First-principles data

According to TM, the (101) surface of ThP2S6 [P42/m] (11.3 Å film) has a calculated energy band gap of 2.1 eV.